DFT results

| formula | symmetry | system | theory | remark | result | observed |
|---|---|---|---|---|---|---|
| Pb2SSe | No. 156 | - | PET-MAD-S 1.6 (machine-learned potential) | without LO-TO splitting | highest-frequency Γ mode without LO–TO splitting 192 cm^-1 | - |
| Mg4ZnO5 | No. 166 | antimony incorporated on the magnesium sublattice (Sb_Mg) (site 2 of 2), substitution level 1/16 | PBEsol | - | substitutional energy 7.82 eV | - |
| ilmenite-type CoTiO3 | - | (0001) surface, 4.7 Å thick | PBE | - | magnetic moment per atom 0.60 Bohr magnetons per atom | - |
| LiBSe2 | No. 156 | (11-20) surface, 8.8 Å thick | LDA | - | specific surface energy -0.21 J m-2 | - |
| RuNi3 | No. 59 | (100) surface, 4.1 Å thick | optB88-vdW | - | work function 5.18 eV | - |
| PdAu | No. 221 | - | LDA | doubtful | DOS within ~0.2 eV of EF 0.649 states/eV per atom | - |
| WMoS2Se2 | No. 156 | - | r2SCAN+D3(BJ) | - | calculated energy gap between occupied and unoccupied states 0.042 eV | - |
| LaOBiSe2 | - | 2D sheet | r2SCAN | - | calculated E_gap 1.15 eV | - |
| orthorhombic Sb2S3 | - | - | LDA | - | calculated E_gap 1.15 eV | band gap 1.72 eV (stibnite) |
| hexagonal close-packed Pt | - | - | PBE | - | DOS within ~0.2 eV of EF 1.967 states/eV per atom; mean carrier speed at the Fermi energy 3.613 10⁵ m/s | - |
| HfTiGeSi3 | No. 5 | (100) surface, 6.4 Å thick | PBE | - | DOS within ~0.2 eV of EF 0.564 states/eV per atom | - |
| Ga2NAs | No. 156 | - | PET-OMAD-S (machine-learned potential) | - | atomic volume 16.7 Å³/atom | - |
| VTa3Si4 | No. 25 | tungsten incorporated on the tantalum sublattice (W_Ta) (site 2 of 3), 16.7% W doping | LDA | - | length of lattice vector a 3.094 Å; lattice constant b 7.841 Å; cell length c 4.823 Å; mean dopant-site bond length (CN = 12) 2.762 Å; change in average atomic volume -0.899 % | - |
| Ti6BSn2 | No. 189 | gallium incorporated on the tin sublattice (Ga_Sn), substitution level 1/6 | PBE | - | DOS within ~0.4 eV of EF 0.869 states/eV per atom | - |
| Ca2PtZn | Amm2 | - | PET-OMat-S (machine-learned potential) | - | isotropic shear modulus μ (Hill approximation) 20.63 GPa; VRH Young's modulus 53.56 GPa; Hill-averaged Poisson ratio 0.298; polycrystalline P-wave velocity 3.543 km s⁻¹; polycrystalline shear wave velocity 1.901 km s⁻¹; Debye temperature from elastic constants 216.8 K | - |
| BaSr3F8 | No. 221 | neutral hydrogen interstitial (H_i), 24 atoms/cell | BLYP | doubtful | calculated widest gap in the density of states around EF 3.087 eV | - |